DFT results

Calculations on the point defect Mg_Zr× (site 2 of 2) in MgZr4InC2 [P-6m2, No. 187] (32-atom cell, chemical potentials of the pure elements) with HSE06 (remark: doubtful: it includes the strain energy of another functional's geometry) yield an E_f of 1.99 eV.